Calculated properties

WMoSe2S2 [P-6m2], temperature: 300; r²SCAN+rVV10; largest eigenvalue of κ<sub>lat</sub> (r2SCAN, phonon BTE, T = 300 K): 87.43 W/(m·K); lattice contribution to the thermal conductivity at room temperature (directional average, single isotope per element, r2SCAN + BTE): 69.49 W/(m·K); 4ph scattering rate Γ<sub>4ph</sub> normalised by the total rate for heat-carrying modes at room temperature (BTE with r2SCAN force constants): 2.8 %; phonon mean free path at 50% cumulative lattice thermal conductivity at room temperature (BTE, r2SCAN): 220.6 nm; a-axis lattice thermal conductivity at room temperature (r2SCAN, phonon BTE): 87.43 W/(m·K); κ<sub>L</sub> along b at room temperature (r2SCAN, phonon BTE): 87.43 W/(m·K)
PtGe3O8 [Cmmm], temperature: 300; DFT (r2SCAN); largest eigenvalue of κ<sub>lat</sub> (r2SCAN, phonon BTE, T = 300 K): 49.90 W/(m·K); lattice contribution to the thermal conductivity at room temperature (directional average, single isotope per element, r2SCAN + BTE): 40.49 W/(m·K); 4ph scattering rate Γ<sub>4ph</sub> normalised by the total rate for heat-carrying modes at room temperature (BTE with r2SCAN force constants): 3.4 %; phonon mean free path at 50% cumulative lattice thermal conductivity at room temperature (BTE, r2SCAN): 88.5 nm; a-axis lattice thermal conductivity at room temperature (r2SCAN, phonon BTE): 32.65 W/(m·K); κ<sub>L</sub> along b at room temperature (r2SCAN, phonon BTE): 34.75 W/(m·K)